With DFT-PBE, we obtain for Cd2Be2S3Te in P3m1 (remark: doubtful) a G<sub>VRH</sub> of 5.85 GPa, a Hill-averaged Young's modulus of 16.94 GPa, an elastic tensor component C<sub>11</sub> of 59.38 GPa, an elastic tensor component C<sub>12</sub> of 52.15 GPa, an elastic tensor component C<sub>13</sub> of 38.73 GPa and an elastic tensor component C<sub>33</sub> of 138.1 GPa.
Calculations on Mg3Zn5Se8 in Pm with MACE-MPA-0 (machine-learned potential) yield a G<sub>VRH</sub> of 21.15 GPa, a Hill-averaged Young's modulus of 55.83 GPa, a ν<sub>H</sub> of 0.320, a v<sub>L</sub> (polycrystal) of 4.323 km/s, a polycrystalline transverse sound velocity of 2.225 km/s and a Debye temperature Θ<sub>D</sub> from the average sound velocity of 253.5 K.